compound & symmetry & method & result \\
\hline
NaAuTe & Cmcm & rev-vdW-DF2 & ΔH$_{f}$ -0.48 eV per atom \\
CaBiO$_{3}$ & R3 & r2SCANh & calculated minimum direct band gap 2.36 eV; ρ 6.66 g/cm3 \\
InVCl$_{3}$ & P6$_{3}$/mmc & r2SCAN+rVV10 & total magnetic moment per atom 0.00 μB/atom \\
CrTaV$_{2}$O$_{6}$ & R3 & r2SCAN+U & volume 10.7 Å3/atom \\